DFT results

Task: estimate the r2SCAN result for rhombohedral TiAl2ZnO6 [R3, #146].
Answer: density 4.701 g/cm³, mean distance to the nearest neighbour 1.885 Å, lattice constant a 4.929 Å, lattice constant c 13.26 Å and mean distance from Al to its 6 nearest neighbours 1.922 Å

Q: What does HSE06+D3(BJ) give for monoclinic NbOFBr2 [C2, #5]?
A: The volume is 23 Å³/atom.